formula & space group & case & method & remark & result \\
\hline
CaPt$_2$As & I$\bar{4}$2d & - & HSEsol+SOC & - & density of states N(E) averaged over approximately E$_F$ ± 0.2 eV 0.241 states/eV per atom \\
VFeCoAg & Pmmm & - & r2SCAN meta-GGA & doubtful: it relaxed to a cell whose proportions differ from the given one's by over 8% & density of states N(E) averaged over approximately E$_F$ ± 0.2 eV 0.647 states/eV per atom; mean Fermi velocity ⟨v$_F$⟩ 3.618 10⁵ m/s; spin polarization ratio near the Fermi energy -12.77 %; maximum atom-resolved spin moment 2.824 μ_B; element-resolved orbital moment for the most magnetic element 0.054 μ_B \\
CoAgSn$_2$ & P$\bar{3}$m1 & on the lattice of CoCuSn2 & DFT (PBEsol) & - & density of states N(E) averaged over approximately E$_F$ ± 0.2 eV 0.543 states/eV per atom; mean Fermi velocity ⟨v$_F$⟩ 6.383 10⁵ m/s \\
Cr4Zn2CO & P-3m1 & - & BLYP & not the ground state; doubtful & density of states N(E) averaged over approximately E$_F$ ± 0.2 eV 0.959 states/eV per atom \\